| crystal | space group | case | theory | remark | result | lab value |
|---|---|---|---|---|---|---|
| Pt$_5$Se$_9$Te | Cm | atomically thin sheet, 1 layer thick | rVV10 | - | calculated band gap 0.97 eV | - |
| Cu2GeTe3 | Fdd2 | neutral Ge vacancy, 24-atom cell | r²SCAN | - | mean outward NN displacement Δr around the defect -0.139 Å; largest displacement of a host atom 0.241 Å | - |
| Sc$_3$In$_3$Al$_2$N$_8$ | P3m1 | neutral Sc-on-Al antisite (ScAl) (site 1 of 2), supercell of 32 atoms | HSE06 | - | calculated largest gap near E$_F$ 2.964 eV; calculated E$_{LUMO}$ − E$_{HOMO}$ 2.964 eV | - |
| Ti$_6$Sn$_2$O | Fm$\bar{3}$m | - | LDA | doubtful: it includes the strain energy of another functional's geometry | formation enthalpy -0.98 eV atom⁻¹ | - |
| HfZrPd2Ge2 | Pmn21 | - | PBEsol | - | compression modulus 170 GPa | - |
| Fe$_3$Al | Fm$\bar{3}$m | Ti replacing Al (TiAl), 1 out of 8 | PBEsol | - | DOS near E$_F$ (about ±0.4 eV) 1.003 states/eV per atom; spin polarisation of the electronic states near the Fermi level -18.60 %; total magnetization of the cell 45.34 μ_B; largest local spin magnetic moment μ$_{spin}$ 2.381 μ_B | - |
| PdNi4Cu4 | I4/mmm | - | MACE-MPA-0 (machine-learned potential) | without LO-TO splitting | highest optical phonon frequency at Γ 246 1/cm | - |
| MgCd$_5$Se$_6$ | R3 | S replacing Se (SSe) (site 2 of 4), 1 out of 12 | PBEsol | - | calculated largest gap near E$_F$ 0.871 eV; calculated E$_{LUMO}$ − E$_{HOMO}$ 0.871 eV | - |
| CdHg$_6$ZnSe$_8$ | P$\bar{4}$2m | neutral Hg-on-Se antisite (HgSe) (next to 3 Hg and 1 Zn), 32-atom simulation cell, with respect to the elemental phases | SG4 | doubtful: it includes the strain energy of another functional's geometry | E$_{form}$ 1.77 eV | - |
| Sc$_2$SbBi | P6$_3$/mmc | - | LDA | - | DOS near E$_F$ (about ±0.4 eV) 0.291 states/eV per atom | - |
| lithium niobate-type ZnGeO$_3$ | - | Se replacing Ge (SeGe), 1 out of 8 | r²SCAN+D3(BJ) | - | ΔE$_{sub}$ 4.88 eV | - |
| Cu$_2$In$_5$GaP$_4$S$_4$ | I$\bar{4}$2m | - | SOGGA11 | - | volume 23.1 A^3/atom | - |
| InAl$_4$As$_2$Sb$_3$ | R3m | - | OFR2 | doubtful: it includes the strain energy of another functional's geometry | formation enthalpy -0.28 eV atom⁻¹ | - |
| NiSeS | P2$_1$3 | - | r²SCAN | - | DOS near E$_F$ (about ±0.4 eV) 0.694 states/eV per atom | - |
| WPt6In | P4/mmm | - | PBEsol | - | DOS near E$_F$ (about ±0.4 eV) 0.642 states/eV per atom | - |
| zinc-blende MgSe | F-43m | - | WC | - | calculated band gap 2.51 eV | band gap = 4.05 eV (zinc blende, 300 K) |